Y5Si2B8 (P4/mbm, no. 127) by DFT (r2SCAN) => real permittivity ε′ at 633 nm 4.8, dielectric loss factor ε″ at 633 nm wavelength 14